Calculated properties

Task: estimate the PET-MAD-S 1.6+D3(BJ) (machine-learned potential) result for S7SeSn4 [P3m1].
Answer: lowest ω_opt(Γ) (< 0 if imaginary) 19.09 cm^-1

Task: estimate the DFT (PBE) result for Al4As2NP [I-4].
Answer: calculated energy gap 0.9 eV

Q: What does DFT (r2SCAN) give for HfSi4W [Cmmm]?
A: The density is 9.004 g/cm³, the average nearest-neighbour interatomic distance is 2.669 Å, the lattice constant a is 4.644 Å, the unit-cell parameter b is 8.158 Å, the cell length c is 4.622 Å and the mean Hf-site bond distance (CN = 10) is 2.698 Å.

Task: estimate the DFT (PBE) result for Co3S4 [Fd-3m] (+1% biaxial strain in the (001) plane).
Answer: N(E) within ~0.4 eV of E_F 0.683 states/eV per atom, strain energy 1.580 meV per atom and mean biaxial stress (tension positive) 1.899 GPa

Task: estimate the DFT (LDA) result for GePb [F-43m].
Answer: N(E) within ~0.2 eV of E_F 0.166 states/eV per atom and avg. Fermi velocity v_F 8.398 10⁵ m/s

Q: What does PBE+D3(BJ) give for MoSSe [P-6m2] (-1% isotropic strain within the (0001) plane)?
A: The lowest ω_opt(Γ) (< 0 if imaginary) is 34.77 cm^-1.

Task: estimate the GLLB-SC result for cubic double perovskite O6Sr2WZn (external pressure of 2 GPa) (remark: doubtful).
Answer: CBM effective mass 2.15 m₀

Q: What does DFT (LDA) give for C2CoNi [P4/mmm]?
A: The density is 7.883 g/cm³, the average nearest-neighbour interatomic distance is 2.120 Å, the lattice constant a is 2.455 Å, the cell length c is 4.953 Å and the mean C-site bond distance (CN = 14) is 2.274 Å.

Task: estimate the TPSS result for a two-dimensional crystal of As4BrClI2Se4 (uniaxial Δa/a_0 = +2.25% at fixed transverse dimensions, with a the shortest lattice vector) (remark: doubtful: the k-points may have missed a band edge, or a crossing of bands).
Answer: electron affinity (EA) 4.1 eV

Task: estimate the DFT (PBE) result for Sn2GeSi4 [R3m] (+0.5% biaxial strain in the (0001) plane).
Answer: lattice constant a 4.123 Å, cell length c 71.59 Å, density 3.994 g/cm³, average nearest-neighbour interatomic distance 2.479 Å, shortest Sn–neighbor distance in the first coordination shell 2.565 Å and d_max from Sn to its first coordination shell 2.758 Å

Q: What does DFT (PBEsol) give for ErYAgCd [F-43m]?
A: The ΔH_f is -0.4 eV atom⁻¹.

Task: estimate the HSE06@PBE result for C5GeSi5Sn [R3] (-1% isotropic strain within the (0001) plane).
Answer: calculated direct band gap 2.899 eV

Task: estimate the optB88-vdW result for Te4TiW [P-6m2].
Answer: N(E) within ~0.2 eV of E_F 0.263 states/eV per atom

Task: estimate the PET-OMAD-S (machine-learned potential) result for C3Hf2NTi2 [R-3m].
Answer: shear modulus (VRH average) 176.9 GPa, VRH-averaged elastic modulus E 425.5 GPa, c11 465.6 GPa, c12 120.4 GPa, c13 130.8 GPa and c33 452.5 GPa

Task: estimate the PBE+U result for Ge2MnO8Sr2 [P4bm].
Answer: ΔH_f -2.4 eV atom⁻¹

Q: What does MS2 give for CoGe2NiSi4 [Pm]?
A: The N(E) within ~0.2 eV of E_F is 0.365 states/eV per atom.